| Formula | Symmetry | Case | Theory | Adsorption energy of F by RPBE [eV] |
|---|---|---|---|---|
| cubic TiNb7 | Im-3m | (110) slab, slab: large | RPBE | -1.88 |